{"formula": "NaCl-type LiI(100)/hexagonal SrCuAs(101̄0) junction", "xc": "r2SCAN+rVV10 with HSE06 band edges", "valence band offset ΔEv (positive if lower in SrCuAs) [eV]": -3.27, "conduction band offset ΔEc (positive if lower in SrCuAs) [eV]": 1.17}